Calculated properties

| Crystal | Symmetry | Case | Theory | Remark | Result |
|---|---|---|---|---|---|
| the reaction Al(CH3)2Cl* → Al(CH3)2* + Cl* on Al/Co-terminated CoAl(110) precovered with 6.6 CH3 per nm² | - | 0.91 nm² cell | r2SCAN+rVV10//rev-vdW-DF2 | this method puts whole depositions too far uphill; the layer rearranges into a higher form than its reference, and a lower one may exist; an adsorbed state may be short-lived; the slab's lower magnetic state isn't used | reaction energy (each species adsorbed separately) 0.35 eV |
| dissociation of adsorbed N2H4 into 2 adsorbed NH2 on Mo(321) at a Br precoverage of 6.3 nm⁻² | - | 1.11 nm² cell | r2SCAN+rVV10//rev-vdW-DF2 | the same calculation in rev-vdW-DF2 missed its lab check on clean surfaces' barriers; any barrier to entering the layer is left out | energy of the transition state relative to the gas-phase reactant -1.09 eV |
| Al2SbAs | P-4m2 | lanthanum-for-aluminum substitution, an ordered alloy | r2SCAN+rVV10 | this charge state isn't settled | distance from the La atom to its nearest neighbour, As (charge +1) 2.83 Å; displacement of the La atom from the lattice site (charge +1) 1.08 Å |
| Au | Fm-3m | Fe impurity | r²SCAN | this method missed its lab check on differences between solutes | equilibrium activation energy of diffusion by vacancies, from its most stable site 1.06 eV |
| (OH + H)/Ge(100)-(2×1) (one pair per dimer, all OH on one side of the row) | - | Cl atom (in Cl3Zr; bonded to Zr; one of 3 alike) of reacted ZrCl4 (split into Cl3HOZr (with OH from the slab, on O) and Cl (on Ge)), coverage 0.78 per nm² | r2SCAN ΔSCF on r2SCAN+rVV10 geometries | not checked against measurements; other products may be lower | core-level Cl 2p3/2 binding-energy shift (relative to Cl bonded to Zr in gaseous ZrCl4) -2.46 eV; initial-state part of the Cl 2p3/2 shift (relative to Cl bonded to Zr in gaseous ZrCl4) -1.27 eV; final-state (screening) part of the Cl 2p3/2 shift (relative to Cl bonded to Zr in gaseous ZrCl4) -1.19 eV |
| HfZrO4 | Pc | hydrogen interstitial next to an aluminum-for-hafnium substitution, polar orthorhombic phase, Hf and Zr in alternate (001) planes, charge -1, spin 1/2, about C1 symmetry, nucleus: Zr with 7 O at 2.06 to 2.48 Å, with the most spin | r2SCAN on HSE06 geometries | hardly checked against measurements for such a metal; this charge is never the stable one; the orbital term is left out, and may be large; the isotropic part lacks core polarization; in a test radical the isotropic part was over 25% off the all-electron value | axial ⁹¹Zr hyperfine coupling b (A∥ = a + 2b) -14.0 MHz |
| gas-phase dissociative electron attachment e⁻ + IrCp(CO)(thf) → Ir(CO)(thf) + Cp⁻ | - | thf: tetrahydrofuran | B2GP-PLYP-D3(BJ)//ωB97X-D3(BJ) | not checked against measurements | thermochemical threshold energy at 0 K 1.20 eV |
| the aqueous cleavage of the Si-Si bond of Si(SiH3)F2-SiH3 (a cluster model of silicon) by HF2⁻ | - | 1 further explicit water, etchant at 1 mol/L, associative path | ωB97M-V/SMD//B3LYP-D4 | this method missed its lab check; with so few waters the barrier may be far off | gas-phase electronic part of the Gibbs energy barrier at 25 °C 54.1 kJ/mol; continuum solvation part of the Gibbs energy barrier at 25 °C 5.8 kJ/mol; zero-point part of the Gibbs energy barrier at 25 °C -7.1 kJ/mol; thermal enthalpy part of the Gibbs energy barrier at 25 °C -1.0 kJ/mol; entropic (-TΔS) part of the Gibbs energy barrier at 25 °C 2.2 kJ/mol |
| gaseous W(tBu)Cl5 | - | name: (tert-butyl)pentachlorotungsten | G0W0@ωB97X-D3(BJ)//ωB97X-D3(BJ) | not checked against measurements | binding energy of occupied level 19 (counted from the highest, with levels of like energy grouped) 18.6 eV; binding energy of occupied level 20 (counted from the highest, with levels of like energy grouped) 22.8 eV; binding energy of occupied level 21 (counted from the highest, with levels of like energy grouped) 24.3 eV; binding energy of occupied level 22 (counted from the highest, with levels of like energy grouped) 24.9 eV; binding energy of occupied level 23 (counted from the highest, with levels of like energy grouped) 25.0 eV; binding energy of occupied level 24 (counted from the highest, with levels of like energy grouped) 25.5 eV |
| amorphous oxide of In and Zn in the atomic ratio 2:1 | - | In atom (bonded to 6 O at 2.09 to 2.30 Å), defect-free, quenched sample 6 | r2SCAN with semicore states | such values missed their lab check, which had only other elements; a learned potential made the glass | quadrupole coupling C_Q of ¹¹⁵In -136 MHz |
| reaction Al(N(CH3)2)* + H* → Al* + HN(CH3)2* on Al-terminated D023-ZrAl3(110) | - | - | harmonic transition-state theory on optB88-vdW//rev-vdW-DF2 | the same calculation in rev-vdW-DF2 missed its lab check on barriers; the saddle is only one stage's, and another may be higher; DFT didn't follow the whole path | log10 of the forward rate constant in s⁻¹ (200 °C, per site at unit coverages) -3.4; log10 of the forward rate constant in s⁻¹ (300 °C, per site at unit coverages) -0.2; log10 of the forward rate constant in s⁻¹ (400 °C, per site at unit coverages) 2.0; log10 of the backward rate constant in s⁻¹ (300 °C, per site at unit coverages) 1.3 |
| amorphous SiO2 with 4.1 OH per nm² | - | band of the rock of CH2 bonded to C and N (mixed with the rock of CH3 bonded to C; one mode per cell) at the reacting site before the step (O)2Hf(NEtMe)2* + H2O → (O)2Hf(NEtMe)(OH)* + HNEtMe (earlier: Hf(NEtMe)4 binds at O-H and loses NEtMe as HNEtMe, then the grafted group loses NEtMe as HNEtMe to another O-H), 1.5 nm² cell | r2SCAN+rVV10 | one small patch, and a learned potential made the glass | share of the named motion in the band 47 % |